Computed values

Within PBE+U, Pb4MnAs3O13 (#160) is found to have a mean atomic volume of 12.9 Å3/atom.